compound & case & theory & remark & result \\
\hline
c-C(CH$_{2}$CH$_{3}$)CH$_{2}$CH$_{2}$CHCHCH/Mo(111) & - & rev-vdW-DF2 & - & ΔZPE of adsorption -0.09 eV; total net Bader charge summed over the adsorbate atoms -0.91 e; work function change upon adsorption at one adsorbate per 1.2 nm² -0.65 eV; highest-frequency harmonic mode of the adsorbate 3051 cm^-1 \\
4H-CSi & vacant Si site paired with a substitutional Cl impurity at the C site, 4H polytype, charge 0, spin 1/2, on the hexagonal site of C and the quasi-cubic site of Si, about C1 symmetry, nucleus: Si with 4 C at 1.84 to 1.90 Å, 1.84 Å from the atom with the most spin, the higher in isotropic coupling's size of 2 such & r2SCAN on HSE06 geometries & - & spin density integrated over the atom's Voronoi cell 0.001 electrons \\
the gas-phase reaction GaMe3(PMe3) → GaMe3 + PMe3 & - & r2SCAN-D4//PBE0-D3(BJ) & this method missed its lab check & reaction enthalpy for bond cleavage at 298 K 77.7 kJ mol⁻¹ \\
3C-SiC (F-43m) containing 3.0×10²¹ cm⁻³ of substitutional Ga_Si (6.25% of the Si sublattice) & periodic array of neutral dopants, at the undoped r2SCAN lattice, no spin-orbit coupling & LAK on r2SCAN geometries & not checked against measurements & doping-induced shift of the lowest VBM-derived level -0.733 eV; share of the valence-band-edge spectral weight in the lowest split level 11 %; energy shift upon doping of the second-lowest component of the split valence band maximum 0.213 eV; share of the valence-band-edge spectral weight in the second-lowest split level 86 % \\